a bilayer of GaSe-type GaInS2 (S-In-Ga-S from the bottom) on GaSe-type GaInS2 (S-Ga-In-S from the bottom) in AbbA CbbC stacking, sites lettered from the bottom, anions in capitals
functional: LDA
remark: not checked against measurements
energy difference from the AbbA BaaB stacking: 5.83 meV per unit cell
interlayer gap Δz between the interfacial atomic planes: 2.864 Å
interlayer shear frequency ω_S in the rigid-layer model: 15.2 cm-1
rigid-layer breathing mode frequency: 26.3 cm-1

a bilayer of GaSe-type Ga2SSe (S-Ga-Ga-Se from the bottom) on GaSe-type Ga2SSe (Se-Ga-Ga-S from the bottom) midway between AbbA BaaB and AbbA CbbC stacking, sites lettered from the bottom, anions in capitals
functional: LDA
remark: not checked against measurements
energy difference from the AbbA BaaB stacking: 14.48 meV per unit cell
interlayer gap Δz between the interfacial atomic planes: 3.130 Å

bilayer of GaSe-type In2SSe (S-In-In-Se from the bottom) with its upper layer shifted 5/12 of the cell's long diagonal from AbbA AccA stacking, sites lettered from the bottom, anions in capitals, AbbA BaaB is at 1/3
functional: r2SCAN+rVV10
remark: not checked against measurements
energy difference from the AbbA BaaB stacking: 10.18 meV per unit cell
interlayer gap Δz between the interfacial atomic planes: 3.169 Å
dipole potential step (upper vacuum relative to lower vacuum): 315.4 mV

antiparallel bilayer of GaSe-type GaTe in AbbA AccA stacking, stacking listed bottom to top, anions in uppercase
functional: r2SCAN+rVV10
remark: not checked against measurements
energy difference from the AbbA BaaB stacking: 81.43 meV per unit cell
interlayer gap Δz between the interfacial atomic planes: 4.327 Å

a bilayer of GaSe-type GaInSe2 (Se-In-Ga-Se from the bottom) on GaSe-type GaInSe2 (Se-Ga-In-Se from the bottom) in AbbA CbbC stacking, sites lettered from the bottom, anions in capitals
functional: LDA
remark: not checked against measurements
energy difference from the AbbA BaaB stacking: 2.65 meV per unit cell
interlayer gap Δz between the interfacial atomic planes: 2.928 Å
interlayer shear frequency ω_S in the rigid-layer model: 13.6 cm-1
rigid-layer breathing mode frequency: 23.2 cm-1

a bilayer of GaSe-type Ga2SeTe (Se-Ga-Ga-Te from the bottom) on GaSe-type Ga2SeTe (Te-Ga-Ga-Se from the bottom) in AbbA CbbC stacking, sites lettered from the bottom, anions in capitals
functional: rev-vdW-DF2
remark: not checked against measurements; sensitive to the choice of valence shells
energy difference from the AbbA BaaB stacking: -14.09 meV per unit cell
interlayer gap Δz between the interfacial atomic planes: 3.044 Å

an antiparallel bilayer of GaSe-type AlS on GaS in AbbA CbbC stacking, sites lettered from the bottom, anions in capitals, strained to a common lattice
functional: optB86b-vdW
remark: not checked against measurements
energy difference from the AbbA BaaB stacking: 0.85 meV per unit cell
interlayer gap Δz between the interfacial atomic planes: 3.148 Å
dipole potential step (upper vacuum relative to lower vacuum): 42.4 mV
interlayer shear frequency ω_S in the rigid-layer model: 18.3 cm-1
rigid-layer breathing mode frequency: 34.6 cm-1

a bilayer of GaSe-type In2SSe (S-In-In-Se from the bottom) on InSe in AbbA CbbC stacking, sites lettered from the bottom, anions in capitals, strained to a common lattice
functional: optB86b-vdW
remark: not checked against measurements; sensitive to the choice of valence shells
energy difference from the AbbA BaaB stacking: -6.88 meV per unit cell
interlayer gap Δz between the interfacial atomic planes: 2.904 Å